Task: estimate the r²SCAN result for Sc3OsC4 in Immm.
Answer: C–C nearest-neighbor distance 1.44 Å, minimum Os–C interatomic distance 2.19 Å and minimum Sc–C interatomic distance 2.35 Å